DFT results

At the DD-PBE0 on HSE06 geometries level, a substitutional lithium impurity at the aluminum site (LiAl) in 2H-AlN (charge +1, spin 3/2, about C3v symmetry, nucleus: Al with 4 N at 1.87 to 1.90 Å, 1.9 Å from the atom with the most spin, mean of 6 alike) shows a ²⁷Al quadrupolar coupling constant of 3.92 MHz and a net spin within the atom's Voronoi cell of -0.003 electrons.
At the DD-PBE0 on HSE06 geometries level, the nitrogen–calcium complex (NO–CaAl) in corundum (Al2O3) (charge +1, spin 1/2, about C1 symmetry, nucleus: Al with 6 O at 1.83 to 2.01 Å, 2.63 Å from the atom with the most spin) (remark: this charge is never the stable one) shows a ²⁷Al quadrupolar coupling constant of 1.75 MHz and a net spin within the atom's Voronoi cell of 0.004 electrons.